DFT results

compound; system; functional; remark; initial-state O 1s core-level binding energy shift relative to the O average in the defect-free film [eV]; O 1s BE shift (initial state only, same atom, defective minus pristine) [eV]
amorphous phase of InGaZnO4 (270 K/ps quench); "O atom (bonded to 1 In and 2 Ga; 3.91 Å from the defect) at an O vacancy holding one H (charge +1; as H on metal; the missing O was bonded to 2 In and 1 Ga; nearest metals Ga at 1.5 Å, In at 2.2 Å, In at 2.7 Å, Ga at 3.5 Å and Ga at 3.6 Å)"; r2SCAN; "not checked against measurements; a learned potential made the glass; without the cell's charged background, about 0.2 eV higher per unit of positive charge; with the core hole its sign may differ"; 0.73; -0.19